Calculated properties

Formula, Symmetry, Case, experimental value, Method, Result
hexagonal MgFBr, P63/mmc, "ε_[1-100] = -1.2%, uniaxial", -, CHGNet 0.3.0 (machine-learned potential), strain energy per atom 0.071 meV/atom; uniaxial stress (tension positive) -0.095 GPa
monoclinic In2Ga3AlAs6, Cm, -, -, PET-MAD-S 1.6 (machine-learned potential), E_f -0.4 eV/atom
h-BN, -, P = 1.5 GPa, "BN (hexagonal, P63/mmc) at ambient pressure: band gap = 6.4 eV (approximate)", PBE0, calculated band gap 5.3 eV
cubic KNbO3, Pm-3m, "(001) biaxial strain, ε_∥ = +2.25%, ε_⊥ = 0", -, DFT (PBEsol), mean NN distance 2.182 Å; shortest K–neighbor distance in the first coordination shell 2.850 Å; distance from potassium to the furthest atom in its first coordination sphere 2.882 Å
trigonal CdZnO2, P3m1, "ε_[0001] = -1%, uniaxial", -, SevenNet-l3i5 (machine-learned potential), strain energy per atom 0.483 meV/atom; uniaxial stress (tension positive) -1.029 GPa
rhombohedral BaSrTi2O6, R3m, under biaxial strain of -1% in the (0001) plane, -, PBEsol+SOC, mean atomic volume 12 Å3/atom
rhombohedral YAlO3, R32, -, -, DFT (r2SCAN), calculated E_g^dir 5.471 eV
AgCuAl3, P2/m, +1% uniaxial strain along [100], -, DFT (PBEsol), distance from aluminum to the furthest atom in its first coordination sphere 3.016 Å; mean transverse normal strain -0.274 %